Simulation summary

[transition-state theory on ωB97M-V//r²SCAN+rVV10] α-cristobalite SiO2(101) with 4.9 single silanols per nm², reaction O-SnCl* + Sb(SiMe3)3 → O-Sn(Sb(SiMe3)2)* + SiMe3Cl (ligand swap with a co-reactant; following O-H* + SnCl2 → O-SnCl* + HCl; the grafted Sn is bonded to one O and one OH of the surface), 1.63 nm² cell (remark: not checked against measurements): log10 of the rate constant of crossing the barrier in s⁻¹ (from the adsorbed state, 100 °C) = -5.8, log10 of the rate constant of crossing the barrier in s⁻¹ (from the adsorbed state, 200 °C) = -1.9, log10 of the rate constant of crossing the barrier in s⁻¹ (from the adsorbed state, 300 °C) = 0.6, log10 of the rate constant of crossing the barrier in s⁻¹ (from the adsorbed state, 400 °C) = 2.3